Relaxed structures from a DFT study of the reaction O-H* + WF6 → O-WF5* + HF (first ligand exchange) on GaAs(110), with one OH on each top Ga and one H on each top As

They can include metastable forms and reference structures, such as a clean host or a free molecule. Learned potentials proposed many of the starting structures, and made any amorphous part.

A slab (As30F6Ga30H24O12W), relaxed in r2SCAN+rVV10 with the first 42 atoms held:
103
Lattice="11.9803 0 0 0 11.2952 0 0 0 27.5" pbc="T T F"
H 0.693 4.458 6.005
H 4.683 4.457 6.003
H 8.671 4.458 6
H 0.688 10.106 6.002
H 4.677 10.106 6
H 8.676 10.107 6.001
O 3.862 4.509 6.504
O 7.853 4.507 6.505
O 11.853 4.505 6.507
O 3.858 10.156 6.505
O 7.857 10.155 6.505
O 11.848 10.156 6.504
H 2.028 2.266 6.864
H 6.022 2.264 6.863
H 10.014 2.266 6.864
H 2.027 7.912 6.863
H 6.022 7.912 6.863
H 10.016 7.911 6.863
Ga 0.007 5.607 7.942
Ga 4 5.609 7.94
Ga 7.993 5.608 7.94
Ga 0.006 11.257 7.94
Ga 3.999 11.257 7.94
Ga 7.994 11.256 7.94
As 2.003 1.36 8.065
As 5.997 1.359 8.065
As 9.991 1.36 8.066
As 2.004 7.007 8.065
As 5.997 7.007 8.065
As 9.991 7.006 8.065
Ga 1.995 2.848 10.015
Ga 5.989 2.847 10.014
Ga 9.982 2.848 10.015
As 0 4.254 9.992
As 3.993 4.253 9.988
As 7.986 4.253 9.988
Ga 1.995 8.495 10.015
Ga 5.989 8.495 10.014
Ga 9.983 8.493 10.014
As -0.001 9.901 9.988
As 3.993 9.901 9.988
As 7.987 9.9 9.988
As 2.003 1.408 11.999
As 5.984 1.413 11.982
As 9.982 1.396 11.984
Ga 0 5.645 11.998
Ga 3.975 5.667 11.982
Ga 8.001 5.671 11.976
As 1.986 7.079 12.001
As 5.989 7.064 11.995
As 9.995 7.082 11.997
Ga 0.01 11.289 12
Ga 3.992 11.279 12.011
Ga 7.979 11.293 11.99
Ga 5.985 2.934 13.886
Ga 2.001 2.813 13.998
Ga 9.958 2.813 13.962
As 11.964 4.197 13.969
As 3.963 4.273 13.975
As 8.007 4.276 13.963
Ga 1.969 8.468 14.019
Ga 6.01 8.456 14.004
Ga 10.001 8.526 13.973
As 0.016 9.927 14.029
As 4 9.853 14.026
As 7.982 9.904 14.003
As 6.003 1.501 15.821
As 9.998 1.359 15.944
As 1.953 6.918 15.924
As 6.011 6.947 15.945
As 9.996 7.028 15.891
Ga 4.081 0.001 15.991
Ga 7.95 0.055 15.979
As 2.03 1.346 15.984
Ga 11.93 5.54 15.995
Ga 8.037 5.585 16.04
Ga 3.991 5.569 16.054
Ga 0.011 11.238 16.126
H 5.992 2.375 17.044
H 9.963 2.292 17.121
H 1.838 7.774 17.146
H 6.055 7.846 17.147
H 10.061 7.911 17.108
H 2.103 2.286 17.156
F 2.653 9.923 17.318
O 3.927 4.325 17.37
O 8.108 4.448 17.443
O 11.663 4.404 17.391
O 7.448 10.279 17.403
O 11.64 10.162 17.524
O 4.865 10.338 17.488
H 5.878 10.332 17.608
H 8.987 4.453 17.84
H 0.443 9.883 18.014
H 0.318 4.512 18.106
H 4.278 4.641 18.209
H 8.014 10.278 18.18
F 3.895 7.937 18.517
W 3.683 9.727 19.004
F 3.309 0.246 19.154
F 1.907 9.177 19.352
F 5.46 9.549 19.587
F 3.568 9.732 20.855

A slab (As30F6Ga30H24O12W), relaxed in r2SCAN+rVV10 with the first 42 atoms held:
103
Lattice="11.9803 0 0 0 11.2952 0 0 0 27.5" pbc="T T F"
H 0.693 4.458 6.005
H 4.683 4.457 6.003
H 8.671 4.458 6
H 0.688 10.106 6.002
H 4.677 10.106 6
H 8.676 10.107 6.001
O 3.862 4.509 6.504
O 7.853 4.507 6.505
O 11.853 4.505 6.507
O 3.858 10.156 6.505
O 7.857 10.155 6.505
O 11.848 10.156 6.504
H 2.028 2.266 6.864
H 6.022 2.264 6.863
H 10.014 2.266 6.864
H 2.027 7.912 6.863
H 6.022 7.912 6.863
H 10.016 7.911 6.863
Ga 0.007 5.607 7.942
Ga 4 5.609 7.94
Ga 7.993 5.608 7.94
Ga 0.006 11.257 7.94
Ga 3.999 11.257 7.94
Ga 7.994 11.256 7.94
As 2.003 1.36 8.065
As 5.997 1.359 8.065
As 9.991 1.36 8.066
As 2.004 7.007 8.065
As 5.997 7.007 8.065
As 9.991 7.006 8.065
Ga 1.995 2.848 10.015
Ga 5.989 2.847 10.014
Ga 9.982 2.848 10.015
As 0 4.254 9.992
As 3.993 4.253 9.988
As 7.986 4.253 9.988
Ga 1.995 8.495 10.015
Ga 5.989 8.495 10.014
Ga 9.983 8.493 10.014
As -0.001 9.901 9.988
As 3.993 9.901 9.988
As 7.987 9.9 9.988
As 2.003 1.408 11.999
As 5.984 1.412 11.981
As 9.982 1.396 11.984
Ga 0 5.645 11.998
Ga 3.975 5.668 11.981
Ga 8.001 5.672 11.975
As 1.985 7.079 12.001
As 5.989 7.065 11.995
As 9.995 7.082 11.997
Ga 0.009 11.288 12
Ga 3.992 11.28 12.011
Ga 7.98 11.293 11.99
Ga 5.985 2.935 13.884
Ga 2 2.812 13.998
Ga 9.959 2.814 13.963
As 11.964 4.198 13.97
As 3.963 4.272 13.974
As 8.007 4.276 13.962
Ga 1.969 8.469 14.018
Ga 6.008 8.457 14.003
Ga 10 8.523 13.976
As 0.015 9.926 14.03
As 3.999 9.855 14.027
As 7.982 9.903 14.003
As 6.004 1.504 15.819
As 9.999 1.36 15.945
As 1.954 6.918 15.922
As 6.008 6.948 15.944
As 9.995 7.024 15.895
Ga 4.083 0.005 15.99
Ga 7.95 0.056 15.977
As 2.029 1.345 15.984
Ga 11.932 5.541 15.999
Ga 8.034 5.584 16.039
Ga 3.991 5.568 16.053
Ga 0.01 11.238 16.127
H 5.994 2.379 17.042
H 9.963 2.294 17.121
H 1.844 7.775 17.144
H 6.049 7.844 17.149
H 10.059 7.909 17.111
H 2.102 2.284 17.157
F 2.651 9.919 17.323
O 3.923 4.327 17.371
O 8.09 4.44 17.439
O 11.669 4.412 17.4
O 7.445 10.277 17.399
O 11.639 10.162 17.526
O 4.867 10.339 17.485
H 5.881 10.33 17.601
H 8.956 4.46 17.863
H 0.443 9.888 18.017
H 0.369 4.471 18.077
H 4.317 4.626 18.197
H 8.006 10.281 18.181
F 3.871 7.944 18.528
W 3.687 9.74 19.006
F 3.317 0.264 19.124
F 1.913 9.21 19.379
F 5.465 9.52 19.573
F 3.592 9.798 20.857

A slab (As30F6Ga30H24O12W), relaxed in r2SCAN+rVV10 with the first 42 atoms held:
103
Lattice="11.9803 0 0 0 11.2952 0 0 0 27.5" pbc="T T F"
H 0.693 4.458 6.005
H 4.683 4.457 6.003
H 8.671 4.458 6
H 0.688 10.106 6.002
H 4.677 10.106 6
H 8.676 10.107 6.001
O 3.862 4.509 6.504
O 7.853 4.507 6.505
O 11.853 4.505 6.507
O 3.858 10.156 6.505
O 7.857 10.155 6.505
O 11.848 10.156 6.504
H 2.028 2.266 6.864
H 6.022 2.264 6.863
H 10.014 2.266 6.864
H 2.027 7.912 6.863
H 6.022 7.912 6.863
H 10.016 7.911 6.863
Ga 0.007 5.607 7.942
Ga 4 5.609 7.94
Ga 7.993 5.608 7.94
Ga 0.006 11.257 7.94
Ga 3.999 11.257 7.94
Ga 7.994 11.256 7.94
As 2.003 1.36 8.065
As 5.997 1.359 8.065
As 9.991 1.36 8.066
As 2.004 7.007 8.065
As 5.997 7.007 8.065
As 9.991 7.006 8.065
Ga 1.995 2.848 10.015
Ga 5.989 2.847 10.014
Ga 9.982 2.848 10.015
As 0 4.254 9.992
As 3.993 4.253 9.988
As 7.986 4.253 9.988
Ga 1.995 8.495 10.015
Ga 5.989 8.495 10.014
Ga 9.983 8.493 10.014
As -0.001 9.901 9.988
As 3.993 9.901 9.988
As 7.987 9.9 9.988
As 1.995 1.395 11.983
As 5.996 1.407 11.999
As 9.978 1.412 11.982
Ga 3.993 5.644 11.994
Ga 0.014 5.674 11.978
Ga 7.968 5.668 11.981
As 2.009 7.082 11.998
As 5.979 7.08 12
As 9.982 7.065 11.995
Ga 4.002 11.287 12.001
Ga 7.985 11.279 12.011
Ga 11.974 11.292 11.991
Ga 9.976 2.935 13.883
Ga 1.972 2.812 13.96
Ga 5.994 2.813 13.997
As 3.976 4.197 13.966
As 0.019 4.274 13.961
As 7.956 4.274 13.973
Ga 2.014 8.521 13.98
Ga 5.963 8.47 14.017
Ga 10.001 8.46 14.002
As 4.008 9.926 14.033
As 7.992 9.858 14.029
As 11.977 9.903 14.006
As 9.999 1.505 15.819
As 2.011 1.361 15.943
As 5.949 6.917 15.917
As 2.009 7.017 15.897
As 10.003 6.95 15.941
Ga 8.076 0.011 15.992
Ga 11.943 0.056 15.981
As 6.022 1.349 15.986
Ga 3.95 5.536 15.995
Ga 0.044 5.581 16.036
Ga 7.987 5.57 16.053
Ga 4.003 11.241 16.129
H 9.991 2.382 17.04
H 1.978 2.297 17.117
H 5.827 7.768 17.142
H 10.05 7.847 17.145
H 2.069 7.901 17.115
H 6.093 2.29 17.157
F 6.638 9.912 17.312
O 7.922 4.323 17.366
O 0.078 4.435 17.436
O 3.713 4.408 17.401
O 11.438 10.289 17.409
O 3.644 10.174 17.532
O 8.847 10.35 17.497
H 9.857 10.344 17.621
H 0.931 4.463 17.885
H 4.425 9.884 18.019
H 4.389 4.497 18.08
H 8.342 4.607 18.184
H 0.035 10.275 18.177
F 7.867 7.925 18.498
W 7.659 9.712 18.999
F 7.269 0.227 19.158
F 5.882 9.164 19.346
F 9.436 9.509 19.577
F 7.549 9.711 20.851

A slab (As30F6Ga30H24O12W), relaxed in r2SCAN+rVV10 with the first 42 atoms held:
103
Lattice="11.9803 0 0 0 11.2952 0 0 0 27.5" pbc="T T F"
H 0.693 4.458 6.005
H 4.682 4.457 6.003
H 8.671 4.458 6
H 0.688 10.106 6.002
H 4.677 10.106 6
H 8.676 10.107 6.001
O 3.862 4.509 6.504
O 7.853 4.507 6.505
O 11.853 4.505 6.507
O 3.858 10.156 6.504
O 7.857 10.155 6.505
O 11.848 10.156 6.504
H 2.028 2.266 6.864
H 6.022 2.264 6.863
H 10.014 2.266 6.864
H 2.027 7.912 6.863
H 6.022 7.912 6.863
H 10.016 7.911 6.863
Ga 0.007 5.608 7.942
Ga 4 5.609 7.94
Ga 7.993 5.608 7.94
Ga 0.006 11.257 7.94
Ga 3.999 11.257 7.94
Ga 7.994 11.256 7.94
As 2.003 1.36 8.065
As 5.998 1.359 8.064
As 9.991 1.36 8.066
As 2.004 7.007 8.065
As 5.997 7.007 8.065
As 9.991 7.006 8.065
Ga 1.995 2.848 10.015
Ga 5.989 2.847 10.014
Ga 9.982 2.848 10.015
As 0 4.254 9.992
As 3.993 4.253 9.988
As 7.986 4.253 9.988
Ga 1.995 8.494 10.015
Ga 5.989 8.495 10.014
Ga 9.983 8.494 10.014
As -0.001 9.901 9.988
As 3.993 9.901 9.988
As 7.987 9.9 9.988
As 2.003 1.408 11.999
As 5.984 1.413 11.981
As 9.981 1.396 11.983
Ga -0.001 5.646 11.998
Ga 3.975 5.667 11.982
Ga 8.001 5.672 11.975
As 1.986 7.079 12.002
As 5.989 7.065 11.995
As 9.994 7.083 11.997
Ga 0.009 11.29 12
Ga 3.992 11.28 12.011
Ga 7.98 11.293 11.99
Ga 5.984 2.933 13.885
Ga 2 2.812 13.998
Ga 9.957 2.813 13.961
As 11.963 4.196 13.968
As 3.963 4.272 13.976
As 8.005 4.276 13.962
Ga 1.968 8.47 14.018
Ga 6.009 8.458 14.003
Ga 10 8.525 13.975
As 0.014 9.928 14.03
As 3.999 9.855 14.026
As 7.982 9.905 14.004
As 6.003 1.503 15.821
As 9.997 1.361 15.944
As 1.952 6.919 15.919
As 6.01 6.949 15.943
As 9.996 7.025 15.892
Ga 4.081 0.005 15.989
Ga 7.949 0.055 15.982
As 2.028 1.346 15.985
Ga 11.932 5.538 15.994
Ga 8.034 5.585 16.038
Ga 3.991 5.572 16.053
Ga 0.008 11.24 16.127
H 5.99 2.379 17.043
H 9.964 2.295 17.12
H 1.834 7.772 17.143
H 6.057 7.848 17.145
H 10.059 7.908 17.109
H 2.101 2.288 17.155
F 2.645 9.917 17.319
O 3.925 4.334 17.375
O 8.096 4.443 17.439
O 11.678 4.404 17.393
O 7.445 10.282 17.406
O 11.633 10.168 17.527
O 4.855 10.339 17.49
H 5.865 10.335 17.614
H 8.968 4.456 17.851
H 0.435 9.878 18.011
H 0.34 4.513 18.101
H 4.265 4.658 18.214
H 8.017 10.275 18.179
F 3.894 7.929 18.508
W 3.672 9.716 19.003
F 3.294 0.232 19.164
F 1.898 9.156 19.346
F 5.451 9.545 19.586
F 3.556 9.705 20.854

A slab (As30Ga30H24O12), relaxed in r2SCAN+rVV10 with the first 42 atoms held:
96
Lattice="11.9803 0 0 0 11.2952 0 0 0 27.5" pbc="T T F"
H 0.693 4.458 6.005
H 4.682 4.457 6.003
H 8.671 4.458 6
H 0.688 10.106 6.002
H 4.677 10.106 6
H 8.676 10.107 6.001
O 3.862 4.509 6.504
O 7.853 4.507 6.505
O 11.853 4.505 6.507
O 3.858 10.156 6.504
O 7.857 10.155 6.505
O 11.848 10.156 6.504
H 2.028 2.266 6.864
H 6.022 2.264 6.863
H 10.014 2.266 6.864
H 2.027 7.912 6.863
H 6.022 7.912 6.863
H 10.016 7.911 6.863
Ga 0.007 5.608 7.942
Ga 4 5.609 7.94
Ga 7.993 5.608 7.94
Ga 0.006 11.257 7.94
Ga 3.999 11.257 7.94
Ga 7.994 11.256 7.94
As 2.003 1.36 8.065
As 5.998 1.359 8.064
As 9.991 1.36 8.066
As 2.004 7.007 8.065
As 5.997 7.007 8.065
As 9.991 7.006 8.065
Ga 1.995 2.848 10.015
Ga 5.989 2.847 10.014
Ga 9.982 2.848 10.015
As 0 4.254 9.992
As 3.993 4.253 9.988
As 7.986 4.253 9.988
Ga 1.995 8.494 10.015
Ga 5.989 8.495 10.014
Ga 9.983 8.494 10.014
As -0.001 9.901 9.988
As 3.993 9.901 9.988
As 7.987 9.9 9.988
Ga -0.001 0.002 11.993
Ga 3.993 0.002 11.993
Ga 7.987 0.002 11.992
As 1.996 1.416 11.993
As 5.99 1.416 11.993
As 9.983 1.416 11.993
Ga 3.993 5.65 11.992
Ga 7.986 5.649 11.993
Ga 11.979 5.651 11.995
As 1.996 7.064 11.994
As 5.99 7.064 11.993
As 9.983 7.064 11.993
Ga 1.993 2.85 13.971
Ga 5.987 2.846 13.973
Ga 9.98 2.845 13.973
As 3.992 4.253 13.997
As 7.985 4.253 13.998
As 11.977 4.254 13.999
Ga 2 8.496 13.973
Ga 5.994 8.495 13.972
Ga 9.987 8.494 13.972
As 0.001 9.901 13.999
As 3.996 9.902 13.998
As 7.989 9.899 13.995
As 1.995 1.364 15.92
As 5.989 1.357 15.922
As 9.981 1.357 15.923
As 1.999 7.007 15.921
As 5.992 7.007 15.921
As 9.985 7.007 15.922
Ga 0.001 5.609 16.047
Ga 3.994 5.608 16.045
Ga 7.987 5.609 16.046
Ga 0.003 11.258 16.048
Ga 3.99 11.258 16.046
Ga 7.986 11.251 16.042
H 1.976 2.267 17.122
H 5.974 2.261 17.125
H 9.958 2.263 17.124
H 2.018 7.911 17.124
H 6.011 7.912 17.123
H 10.002 7.914 17.122
O 0.139 4.509 17.483
O 4.132 4.507 17.48
O 8.121 4.504 17.479
O 7.856 10.141 17.472
O 3.84 10.161 17.484
O 11.861 10.158 17.485
H 3.311 4.453 17.98
H 7.303 4.459 17.984
H 11.298 4.456 17.983
H 0.707 10.107 17.976
H 4.662 10.091 17.979
H 8.666 10.118 17.992

A slab (As30F5Ga30H23O12W), relaxed in r2SCAN+rVV10 with the first 42 atoms held:
101
Lattice="11.9803 0 0 0 11.2952 0 0 0 27.5" pbc="T T F"
H 0.693 4.458 6.005
H 4.683 4.457 6.003
H 8.671 4.458 6
H 0.688 10.106 6.002
H 4.677 10.106 6
H 8.676 10.107 6.001
O 3.862 4.509 6.504
O 7.853 4.507 6.505
O 11.853 4.505 6.507
O 3.858 10.156 6.505
O 7.857 10.155 6.505
O 11.848 10.156 6.504
H 2.028 2.266 6.864
H 6.022 2.264 6.863
H 10.014 2.266 6.864
H 2.027 7.912 6.863
H 6.022 7.912 6.863
H 10.016 7.911 6.863
Ga 0.007 5.607 7.942
Ga 4 5.609 7.94
Ga 7.993 5.608 7.94
Ga 0.006 11.257 7.94
Ga 3.999 11.257 7.94
Ga 7.994 11.256 7.94
As 2.003 1.36 8.065
As 5.997 1.359 8.065
As 9.991 1.36 8.066
As 2.004 7.007 8.065
As 5.997 7.007 8.065
As 9.991 7.006 8.065
Ga 1.995 2.848 10.015
Ga 5.989 2.847 10.014
Ga 9.982 2.848 10.015
As 0 4.254 9.992
As 3.993 4.253 9.988
As 7.986 4.253 9.988
Ga 1.995 8.495 10.015
Ga 5.989 8.495 10.014
Ga 9.983 8.493 10.014
As -0.001 9.901 9.988
As 3.993 9.901 9.988
As 7.987 9.9 9.988
Ga 3.996 0.005 11.99
Ga 7.986 0.008 11.983
Ga 11.978 0.013 11.979
As 1.998 1.421 12
As 5.99 1.423 12
As 9.982 1.422 11.997
Ga 3.992 5.647 11.997
Ga 7.989 5.647 11.992
Ga 11.975 5.647 11.996
As 1.995 7.061 11.994
As 5.99 7.061 11.996
As 9.982 7.064 11.991
Ga 9.982 2.829 13.998
Ga 1.986 2.867 13.974
Ga 5.998 2.868 13.975
As 3.991 4.261 14.011
As 7.999 4.257 13.998
As 11.966 4.258 14.005
Ga 1.968 8.483 13.98
Ga 6.017 8.463 13.997
Ga 9.982 8.496 13.969
As 3.998 9.859 13.979
As 7.987 9.902 13.974
As 11.974 9.908 13.966
Ga 4.002 0.062 15.882
As 1.967 1.371 15.928
As 6.028 1.382 15.934
As 1.995 7.013 15.933
As 9.995 7.046 15.93
As 9.987 1.331 15.95
Ga 11.972 5.625 16.049
As 6.018 6.98 15.953
Ga 7.993 11.202 16.041
Ga 11.976 11.199 16.038
Ga 3.997 5.609 16.065
Ga 8.038 5.601 16.054
H 10.001 2.243 17.146
H 2.081 2.262 17.136
H 5.94 2.277 17.14
H 1.937 7.934 17.118
H 6.064 7.905 17.136
H 9.994 7.972 17.113
O 0.025 9.895 17.282
O 7.954 9.894 17.281
O 3.862 4.387 17.399
O 8.037 4.422 17.428
O 4.003 10.293 17.45
O 11.814 4.487 17.454
H 0.615 4.481 18.016
H 8.825 4.508 17.975
H 0.459 10.117 18.113
H 7.548 10.125 18.123
H 4.245 4.688 18.229
F 3.995 8.018 18.835
W 3.996 9.852 19.184
F 2.13 9.818 19.275
F 5.86 9.821 19.292
F 3.995 0.343 19.691
F 3.986 9.434 21.011

A slab (As30F5Ga30H23O12W), relaxed in r2SCAN+rVV10 with the first 42 atoms held:
101
Lattice="11.9803 0 0 0 11.2952 0 0 0 27.5" pbc="T T F"
H 0.693 4.458 6.005
H 4.683 4.457 6.003
H 8.671 4.458 6
H 0.688 10.106 6.002
H 4.677 10.106 6
H 8.676 10.107 6.001
O 3.862 4.509 6.504
O 7.853 4.507 6.505
O 11.853 4.505 6.507
O 3.858 10.156 6.505
O 7.857 10.155 6.505
O 11.848 10.156 6.504
H 2.028 2.266 6.864
H 6.022 2.264 6.863
H 10.014 2.266 6.864
H 2.027 7.912 6.863
H 6.022 7.912 6.863
H 10.016 7.911 6.863
Ga 0.007 5.607 7.942
Ga 4 5.609 7.94
Ga 7.993 5.608 7.94
Ga 0.006 11.257 7.94
Ga 3.999 11.257 7.94
Ga 7.994 11.256 7.94
As 2.003 1.36 8.065
As 5.997 1.359 8.065
As 9.991 1.36 8.066
As 2.004 7.007 8.065
As 5.997 7.007 8.065
As 9.991 7.006 8.065
Ga 1.995 2.848 10.015
Ga 5.989 2.847 10.014
Ga 9.982 2.848 10.015
As 0 4.254 9.992
As 3.993 4.253 9.988
As 7.986 4.253 9.988
Ga 1.995 8.495 10.015
Ga 5.989 8.495 10.014
Ga 9.983 8.493 10.014
As -0.001 9.901 9.988
As 3.993 9.901 9.988
As 7.987 9.9 9.988
Ga 3.995 0.01 11.98
Ga 7.986 0.004 11.989
Ga 11.977 0.006 11.989
As 1.996 1.42 11.998
As 5.992 1.423 11.998
As 9.982 1.419 12
Ga 7.992 5.646 11.993
Ga 11.972 5.647 11.996
Ga 3.993 5.654 11.99
As 1.992 7.061 11.992
As 5.994 7.061 11.995
As 9.982 7.068 11.994
Ga 9.982 2.824 14.004
Ga 1.991 2.87 13.968
Ga 5.997 2.871 13.97
As 3.993 4.265 13.995
As 8 4.258 14.001
As 11.965 4.254 14.002
Ga 1.971 8.477 13.98
Ga 6.01 8.465 13.995
Ga 9.982 8.492 13.979
As 3.995 9.86 13.955
As 7.985 9.899 13.988
As 11.976 9.903 13.989
Ga 4.005 0.059 15.852
As 1.982 1.386 15.92
As 6.023 1.391 15.925
As 2.002 7.006 15.932
As 9.999 7.031 15.936
As 9.994 1.324 15.96
Ga 0.004 5.612 16.048
As 6.009 6.991 15.957
Ga 7.985 11.214 16.047
Ga 4.002 5.599 16.053
Ga 8.025 5.604 16.056
Ga 0.021 11.209 16.056
H 2.102 2.274 17.127
H 5.928 2.281 17.132
H 1.956 7.926 17.119
H 6.041 7.917 17.142
H 10.001 7.955 17.122
H 10.002 2.244 17.151
O 7.873 9.927 17.311
O 3.87 4.37 17.381
O 7.983 4.423 17.428
O 11.847 4.455 17.438
O 0.127 9.969 17.364
O 4.006 10.231 17.374
H 0.61 4.514 18.047
H 8.74 4.52 18.016
H 4.394 4.581 18.16
H 7.69 10.238 18.203
H 0.522 10.309 18.175
F 3.033 8.51 19.199
W 3.952 10.127 19.162
F 2.312 11.042 19.175
F 4.919 0.423 19.284
F 5.53 9.159 19.317
F 3.846 10.218 21.031

A slab (As30F5Ga30H23O12W), relaxed in r2SCAN+rVV10 with the first 42 atoms held:
101
Lattice="11.9803 0 0 0 11.2952 0 0 0 27.5" pbc="T T F"
H 0.693 4.458 6.005
H 4.683 4.457 6.003
H 8.671 4.458 6
H 0.688 10.106 6.002
H 4.677 10.106 6
H 8.676 10.107 6.001
O 3.862 4.509 6.504
O 7.853 4.507 6.505
O 11.853 4.505 6.507
O 3.858 10.156 6.505
O 7.857 10.155 6.505
O 11.848 10.156 6.504
H 2.028 2.266 6.864
H 6.022 2.264 6.863
H 10.014 2.266 6.864
H 2.027 7.912 6.863
H 6.022 7.912 6.863
H 10.016 7.911 6.863
Ga 0.007 5.607 7.942
Ga 4 5.609 7.94
Ga 7.993 5.608 7.94
Ga 0.006 11.257 7.94
Ga 3.999 11.257 7.94
Ga 7.994 11.256 7.94
As 2.003 1.36 8.065
As 5.997 1.359 8.065
As 9.991 1.36 8.066
As 2.004 7.007 8.065
As 5.997 7.007 8.065
As 9.991 7.006 8.065
Ga 1.995 2.848 10.015
Ga 5.989 2.847 10.014
Ga 9.982 2.848 10.015
As 0 4.254 9.992
As 3.993 4.253 9.988
As 7.986 4.253 9.988
Ga 1.995 8.495 10.015
Ga 5.989 8.495 10.014
Ga 9.983 8.493 10.014
As -0.001 9.901 9.988
As 3.993 9.901 9.988
As 7.987 9.9 9.988
Ga 0 0.006 11.99
Ga 3.997 0.005 11.987
Ga 7.981 0.002 11.989
As 1.999 1.417 12.003
As 5.989 1.422 12
As 9.98 1.414 11.986
Ga 3.991 5.637 12.007
Ga 0.002 5.653 11.991
Ga 7.984 5.658 11.983
As 1.999 7.064 11.992
As 5.985 7.062 11.995
As 9.985 7.068 11.995
Ga 9.976 2.866 13.946
Ga 1.991 2.837 13.996
Ga 5.997 2.852 13.985
As 0 4.25 13.985
As 3.99 4.25 14.027
As 7.984 4.266 13.979
Ga 1.967 8.49 13.972
Ga 6.018 8.465 13.994
Ga 9.981 8.501 13.976
As 4.001 9.858 13.971
As 7.986 9.909 13.993
As 11.973 9.917 14
Ga 4.027 0.03 15.897
As 6.045 1.362 15.943
As 9.988 1.416 15.9
As 1.989 7.005 15.911
As 9.999 7.018 15.919
As 1.978 1.33 15.964
Ga 8.031 5.587 16.044
Ga 11.979 5.6 16.031
As 6.024 6.987 15.954
Ga 4.001 5.615 16.076
Ga 8.054 11.242 16.056
Ga 11.921 11.247 16.069
H 5.947 2.259 17.147
H 10.001 2.316 17.102
H 1.917 7.91 17.109
H 6.091 7.911 17.138
H 10.023 7.924 17.118
H 2.096 2.232 17.163
O 3.845 4.4 17.411
O 8.012 4.391 17.401
O 11.852 4.472 17.444
O 8.084 10.057 17.413
O 4.08 10.208 17.421
O 11.566 10.15 17.458
H 8.902 10.12 17.921
H 0.669 4.461 17.983
H 8.748 4.514 18.01
H 0.332 9.986 18.046
H 4.198 4.713 18.25
F 3.955 7.86 18.704
F 2.011 9.589 18.908
W 3.885 9.684 19.124
F 5.688 9.639 19.493
F 3.744 0.148 19.694
F 3.546 9.201 20.902

A slab (As30F5Ga30H23O12W), relaxed in r2SCAN+rVV10 with the first 42 atoms held:
101
Lattice="11.9803 0 0 0 11.2952 0 0 0 27.5" pbc="T T F"
H 0.693 4.458 6.005
H 4.682 4.457 6.003
H 8.671 4.458 6
H 0.688 10.106 6.002
H 4.677 10.106 6
H 8.676 10.107 6.001
O 3.862 4.509 6.504
O 7.853 4.507 6.505
O 11.853 4.505 6.507
O 3.858 10.156 6.504
O 7.857 10.155 6.505
O 11.848 10.156 6.504
H 2.028 2.266 6.864
H 6.022 2.264 6.863
H 10.014 2.266 6.864
H 2.027 7.912 6.863
H 6.022 7.912 6.863
H 10.016 7.911 6.863
Ga 0.007 5.608 7.942
Ga 4 5.609 7.94
Ga 7.993 5.608 7.94
Ga 0.006 11.257 7.94
Ga 3.999 11.257 7.94
Ga 7.994 11.256 7.94
As 2.003 1.36 8.065
As 5.998 1.359 8.064
As 9.991 1.36 8.066
As 2.004 7.007 8.065
As 5.997 7.007 8.065
As 9.991 7.006 8.065
Ga 1.995 2.848 10.015
Ga 5.989 2.847 10.014
Ga 9.982 2.848 10.015
As 0 4.254 9.992
As 3.993 4.253 9.988
As 7.986 4.253 9.988
Ga 1.995 8.494 10.015
Ga 5.989 8.495 10.014
Ga 9.983 8.494 10.014
As -0.001 9.901 9.988
As 3.993 9.901 9.988
As 7.987 9.9 9.988
Ga 3.99 0.005 11.992
Ga 7.991 0.008 11.983
As 1.993 1.414 11.984
As 5.992 1.417 12.003
As 9.984 1.421 12
Ga 7.984 5.637 12.009
Ga 3.995 5.654 11.986
Ga 11.977 5.662 11.983
As 1.998 7.069 11.999
As 5.992 7.064 11.989
As 9.977 7.064 11.996
Ga 11.977 11.293 11.993
Ga 1.991 2.868 13.941
Ga 5.983 2.836 13.997
Ga 9.988 2.846 13.988
As 7.983 4.249 14.033
As 3.995 4.251 13.978
As 11.975 4.259 13.97
Ga 1.996 8.489 13.992
Ga 5.961 8.502 13.961
Ga 10.011 8.47 13.994
As 0.004 9.906 14.002
As 3.982 9.919 14.004
As 7.995 9.864 13.966
Ga 8.015 0.03 15.895
As 2 1.432 15.9
As 10.036 1.357 15.948
As 2.015 6.989 15.935
As 5.982 7.022 15.895
As 5.968 1.33 15.966
Ga 0.033 5.569 16.028
Ga 4.014 5.589 16.031
As 10.016 6.99 15.95
Ga 7.985 5.626 16.075
Ga 0.074 11.248 16.063
Ga 3.924 11.256 16.072
H 2.006 2.339 17.097
H 9.937 2.26 17.146
H 2.027 7.897 17.133
H 5.907 7.922 17.096
H 10.087 7.913 17.135
H 6.087 2.233 17.164
O 11.972 4.312 17.332
O 4.007 4.443 17.431
O 7.795 4.428 17.422
O 0.142 10.078 17.431
O 8.066 10.2 17.414
O 3.545 10.164 17.46
H 4.838 4.467 17.918
H 0.993 10.124 17.883
H 4.289 9.979 18.045
H 0.43 4.582 18.144
H 8.126 4.753 18.266
F 7.94 7.851 18.698
F 5.986 9.576 18.885
W 7.859 9.676 19.116
F 9.66 9.638 19.498
F 7.707 0.14 19.685
F 7.508 9.193 20.892
